DFT results

According to DFT (r2SCAN), the Ni interstitial in orthorhombic Sr$_{3}$Mg$_{4}$Si$_{4}$ (strontium magnesium silicide) in Immm has a binding energy (BE) of one additional Ni atom of -0.74 eV, a relaxation volume Ω$_{rel}$ of an interstitial nickel atom of 17.3 Å^3 and a change in total magnetization of the cell upon insertion of one Ni atom of 0.00 μ_B.

At the DFT (r2SCAN) level, interstitial Ni in Sr2AuGe2 in C2/m shows a binding energy (BE) of one additional Ni atom of -0.73 eV, a relaxation volume Ω$_{rel}$ of an interstitial nickel atom of 7.9 Å^3 and a change in total magnetization of the cell upon insertion of one Ni atom of 0.00 μ_B.

According to DFT (r2SCAN), the Ni interstitial in monoclinic Hf$_{2}$NbC$_{2}$ (hafnium niobium carbide) in C2/c has a binding energy (BE) of one additional Ni atom of -1.49 eV, a relaxation volume Ω$_{rel}$ of an interstitial nickel atom of 10.3 Å^3 and a change in total magnetization of the cell upon insertion of one Ni atom of 0.00 μ_B.